Compound & Space group & System & Theory & Result \\
\hline
RbLuTe2 & P6_3/mmc & - & HSE06 & calculated band gap 2.15 eV \\
AgAl2Cl7 & Cc & - & r2SCAN+rVV10 & calculated band gap 4.41 eV \\
Ti3CuN & Cmcm & - & PBEsol & formation energy -0.94 eV per atom \\
Lu2Ni3Cu14 & R-3m & - & r2SCAN & density 9.58 g/cm³; energy above competing phases 13 meV/atom; cohesive energy 4.19 eV/atom; states at Fermi level 0.38 per eV per atom \\
CeSn3 & Pm-3m & - & r2SCAN & density 7.82 g/cm³; energy above competing phases -9 meV/atom; cohesive energy 3.97 eV/atom; states at Fermi level 0.67 per eV per atom \\
inverse Heusler Fe2RhSi & - & - & PBE & volume 12.2 Å³ per atom \\
Sc4Ir11B5 & P4/m & - & PBE & formation energy -0.67 eV per atom \\
Cs2TcI5 & P4/mmm & transition: Néel & r2SCAN linear response, Monte Carlo & Néel temperature by linear response 139 K \\
LiMn2F6 & P1 & - & r2SCAN+U & formation energy -2.92 eV per atom \\
Ni8O9 & I4/mmm & - & r2SCAN+U & density 6.41 g/cm³; states at Fermi level 0.31 per eV per atom \\
La2Cu2Ag & P4/mbm & - & PBE & formation energy -0.21 eV per atom \\
Co5H & C222_1 & - & r2SCAN & largest atomic moment 1.79 μB; magnetisation 1.81 T; size of the spin polarisation at Fermi level 61 %; lead of parallel spins over the best other order 135 meV per magnetic atom \\
Ti3NbSb2 & Immm & - & PBE & volume 19.2 Å³ per atom \\
CrSCl & Pmma & - & r2SCAN+rVV10 & formation energy -1.22 eV per atom \\
double perovskite Ca2CrWO6 & - & - & r2SCAN+U & formation energy -2.79 eV per atom \\
YFe2AsF4 & C2 & - & r2SCAN+U & net magnetic moment 0.00 μB per atom \\
Li3Hg & Pm-3m & - & r2SCAN & calculated band gap 0.00 eV \\
WBr2Cl & Fddd & - & r2SCAN+U & largest atomic moment 1.96 μB; magnetisation 0.00 T; lead of parallel spins over the best other order -5 meV per magnetic atom \\
PrCo5P3 & Cmcm & - & PBE & formation energy -0.78 eV per atom \\
CrF3 & R-3c & - & r2SCAN+U+rVV10 & net magnetic moment 0.00 μB per atom \\
MoHg2P2S2 & P3m1 & - & r2SCAN+rVV10 & density 7.04 g/cm³; energy above competing phases 33 meV/atom; cohesive energy 3.36 eV/atom; states at Fermi level 0.00 per eV per atom \\
TlMnTe2 & I-4m2 & - & r2SCAN & density 6.62 g/cm³; energy above competing phases 96 meV/atom; cohesive energy 2.81 eV/atom; states at Fermi level 0.37 per eV per atom \\
Li4Fe6O11 & C2/m & - & r2SCAN & largest atomic moment 3.80 μB; magnetisation 0.00 T; lead of parallel spins over the best other order -228 meV per magnetic atom \\
BeSiAsP & Cc & - & r2SCAN & volume 17.8 Å³ per atom \\